Computed values

According to PBEsol, Ge1 K2 Mg1 S1 Se3 (space group Cm, monoclinic) has a static dielectric constant of 8.8.
At the AM05+U level, O4 Si1 Zn2 (space group I$\bar{4}$2m, tetragonal) shows a static dielectric constant of 6.3. Experimentally, O4 Si1 Zn2 (willemite) has a static permittivity of 6.6 (ceramic, millimeter-wave frequency).